Simulation summary

Crystal, Space group, Case, Functional, Calculated electronic band gap [eV], measured
MgMn5Te8, P-3m1, -, HSE, 0.3, -
RhBS2, #122, -, HSE, 0.0, -
RbClF4, #140, -, HSE, 5.5, -
VRu3H3, #156, -, r²SCAN, 0.0, -
BeSiF6, #44, -, r²SCAN, 8.1, -
zhangpeishanite (barium fluoride chloride), -, -, r2SCAN0, 7.9, -
Cd3GaSb3, #4, -, r2SCAN+rVV10, 0.4, -
Sr2CoSbO6, #12, spin polarization neglected, r2SCAN+U, 1.5, -
Cu2MnGaTe4, #121, -, HSE, 0.0, -
TiO2, C2/m, no spin, r2SCAN+U+rVV10, 2.8, TiO2 (phase not stated): band gap = 3.0 eV (bulk)
Na2Ga3H11, #6, -, HSE, 5.9, -
TlO, #166, -, HSE06+D3, 0.5, -